DFT results

PBE0-D3(BJ)/SMD//B3LYP-D4 run on aqueous GaCl₂(H₂O)-AsH₂ + HCl reaction (Ga–As cleavage, GaAs cluster model), 3 further explicit waters, etchant at 1 mol/L, its parts already together, a path on which the metal first binds the new group (remark: this method missed its lab check; the change with temperature is unreliable; the metal has fewer neighbors than in many solids, so may react far more easily than its film; the metal may hold too few waters; ωB97M-V's barriers on metals are below measured ones) finished: log10 of the per-bond transition state theory rate in s⁻¹ at 80 °C with 1 M preformed etchant complex = 5.1
ωB97M-V/C-PCM//B3LYP-D4 run on aqueous cleavage of the B-O bond of B(OH)2-OSi(OH)3 (a cluster model of borosilicate glass) by water (helped by NH4⁺), 3 further explicit waters, etchant at 1 mol/L, associative path (remark: this method missed its lab check; the change with temperature is unreliable) finished: log10(k_Eyring/s⁻¹) per bond at 80 °C with 1 mol/L etchant = 0.8
ωB97M-V/C-PCM//B3LYP-D4 run on Si–O bond cleavage in Si(OSiH₃)₂(OH)-OSiH₃ (a cluster model of SiO₂) by H₂O₂ in aqueous solution with the reagent's O–O bond left intact, 3 further explicit waters, etchant at 1 mol/L, associative path (remark: this method missed its lab check; the change with temperature is unreliable) finished: log10(k_Eyring/s⁻¹) per bond at 80 °C with 1 mol/L etchant = -1.9
ωB97M-V/C-PCM//B3LYP-D4 run on Si-O bond-breaking step in wet etching of low-k SiCOH (modeled by the Si(CH₃)(OH)₂-OSi(OH)₃ cluster) by HF in water, 3 further explicit waters, etchant at 1 mol/L, associative path (remark: this method missed its lab check; the change with temperature is unreliable) finished: log10(k_Eyring/s⁻¹) per bond at 80 °C with 1 mol/L etchant = -0.7
PBE0-D3(BJ)/SMD//B3LYP-D4 run on the aqueous cleavage of the Si-Cl bond of SiCl2(OH)-Cl by water, 3 further explicit waters, in pure water, associative path (remark: this method missed its lab check; the change with temperature is unreliable) finished: log10 k (Eyring, per bond, k in s⁻¹, 80 °C, pure water) = 5.9, log10 k (Eyring, per bond, k in s⁻¹, 160 °C, pure water) = 5.8
LC-ωPBE-D3(BJ)/SMD//B3LYP-D4 run on the aqueous cleavage of the Ga-P bond of GaCl2(H2O)-PH2 (a cluster model of GaP) by acid hydrolysis with H3O⁺, 3 further explicit waters, etchant at 1 mol/L, hydrolysis (remark: this method missed its lab check; the change with temperature is unreliable; the metal has fewer neighbors than in many solids, so may react far more easily than its film; the metal may hold too few waters; ωB97M-V's barriers on metals are below measured ones) finished: log10(k_Eyring/s⁻¹) per bond at 80 °C with 1 mol/L etchant = 4.2, log10(k_Eyring/s⁻¹) per bond at 160 °C with 1 mol/L etchant = 3.9
PBE0-D3(BJ)/SMD//B3LYP-D4 run on the aqueous cleavage of the Si-O bond of Si(OH)3-OGa(OH)2(H2O) (a cluster model of a silicate of Ga) by water (helped by H3PO4), 3 further explicit waters, etchant at 1 mol/L, associative path (remark: this method missed its lab check; the change with temperature is unreliable; the metal has fewer neighbors than in many solids, so may react far more easily than its film; the metal may hold too few waters; forms with a further bridge, which can be much lower, were left out) finished: log10(k_Eyring/s⁻¹) per bond at 80 °C with 1 mol/L etchant = 0.4, log10(k_Eyring/s⁻¹) per bond at 160 °C with 1 mol/L etchant = 2.5
LC-ωPBE-D3(BJ)/SMD//B3LYP-D4 run on Si–Si oxidation in Si(SiH₃)F₂–SiH₃ (Si cluster model) by CH3COOOH(aq), 3 further explicit waters, etchant at 1 mol/L, multistep oxidation (remark: this method missed its lab check; the change with temperature is unreliable) finished: log10(k_Eyring/s⁻¹) per bond at 80 °C with 1 mol/L etchant = 0.3
r2SCAN-D4/SMD//B3LYP-D4 run on H₃O⁺-assisted Si–O bond cleavage by HF in the low-k organosilicate cluster model Si(CH₃)₂(OH)-OSiH₃ in aqueous solution, 3 further explicit waters, etchant at 1 mol/L, its parts already together, direct path with no adduct (remark: this method missed its lab check; the change with temperature is unreliable) finished: log10 of the per-bond transition state theory rate in s⁻¹ at 80 °C with 1 M preformed etchant complex = -0.5
r2SCAN-D4/SMD//B3LYP-D4 run on hydrolytic scission of the Si–Si bond of the silicon model cluster Si(SiH₃)(OH)₂-SiH₃ in water with assistance from ethylenediamine (EDA), 3 further explicit waters, etchant at 1 mol/L, associative path (remark: this method missed its lab check; the change with temperature is unreliable) finished: log10(k_Eyring/s⁻¹) per bond at 80 °C with 1 mol/L etchant = 4.9
ωB97M-V/C-PCM//B3LYP-D4 run on Ge–H bond-breaking reaction between the OH⁻ anion and the Ge model cluster GeH(GeH₃)₂-H with water as solvent, no further explicit waters, etchant at 1 mol/L, direct path with no adduct (remark: this method missed its lab check; the change with temperature is unreliable; rough, as its top isn't a saddle; with so few waters the separated reactants lie too high, so the etchant seems too reactive; ωB97M-V's barriers for Ge and SiGe are far above those from measured etch rates) finished: log10(k_Eyring/s⁻¹) per bond at 80 °C with 1 mol/L etchant = 5.2
ωB97M-V/C-PCM//B3LYP-D4 run on oxidative attack of the aqueous HO₂⁻ ion on the Si–Ge bond of Si(OSiH₃)₂(GeH₃)-GeH₃ (a model cluster for SiGe covered by its native oxide), 3 further explicit waters, etchant at 1 mol/L, multistep oxidation (remark: this method missed its lab check; the change with temperature is unreliable; rough, as its top isn't a saddle; ωB97M-V's barriers for Ge and SiGe are far above those from measured etch rates) finished: log10(k_Eyring/s⁻¹) per bond at 80 °C with 1 mol/L etchant = 5.8